Calculated properties

Calculations on an In substitutional on Al (In_Al) in Cr₃Al [Pm3̄n] (doped with 25% indium) with r2SCAN-L yield a DOS within ~0.4 eV of EF of 0.762 states/eV per atom.

With rev-vdW-DF2, we obtain for Nb₂Pt₂S₇Br [Cm] (distant dopant pair) (remark: doubtful: the average over energy may be far from the value at the Fermi level itself, and can even change the other way) a DOS within ~0.4 eV of EF of 0.379 states/eV per atom.

With r²SCAN, we obtain for ScRhPtZn [F-43m] (remark: doubtful) a DOS within ~0.4 eV of EF of 0.369 states/eV per atom.

With vdW-DF, we obtain for Sn substituting for Mg in Mg2Sc2Ir4B [I4/mmm] (1 in 8) a DOS within ~0.4 eV of EF of 0.295 states/eV per atom.